formula, space group, system, method, result
intermetallic Co3Pt4Ni2, -, "(100)-oriented film, thickness: approx. 8 Å, indexing: ordered cell, substitution: Cu for outermost Pt", r2SCAN, net magnetic moment μ 1.0 μB/atom
LiLuC2O6, R-3, "Hg on the Li site (Hg_{Li}), 1 of 4 replaced", PBEsol, total spin moment per cell 1 μ_B; largest local magnetic moment (spin contribution) 0.300 μ_B